the (32-51) twin–matrix interface in MoP (structure type WC) was studied in DFT-r2SCAN, where its smallest distance between two Mo atoms equals 2.61 Å, its min. Mo-P interatomic distance, d_min equals 2.27 Å and its smallest distance between two P atoms equals 2.50 Å.

Within DFT-r2SCAN, the Σ99 (7 7 10)[1-10] symmetric tilt grain boundary in bcc Mo is found to have a smallest distance between two Mo atoms of 2.42 Å.